With r2SCAN with HSE06 band edges, we obtain for substitutional N on the O site in SrCuSbOSe2 (space group No. 11) a charge-state transition level (0/-1) referenced to the VBM of 0.06 eV and a charge-state transition level (0/-1) under the CBM of 1.81 eV.

Calculations on substitutional Y on the Al site adjacent to substitutional Zn on the Al site in wurtzite AlN with HSE06 yield a charge-state transition level (+1/0) referenced to the VBM of 0.18 eV, a charge-state transition level (+1/0) under the CBM of 5.42 eV, a charge-state transition level (0/-1) referenced to the VBM of 1.07 eV and a charge-state transition level (0/-1) under the CBM of 4.52 eV.

With r2SCAN with HSE06 band edges, we obtain for substitutional Zr on the Sc site in Y3ScO6 (space group No. 206) (remark: further charges may be stable) an unpaired electron count at charge +1 of 0.00 and an unpaired electron count at charge 0 of 1.

With r²SCAN, we obtain for a (111)-oriented surface of antiperovskite Mn3IrN (Mn3Ir-terminated, with N beneath) a vacuum work function of 4.5 eV.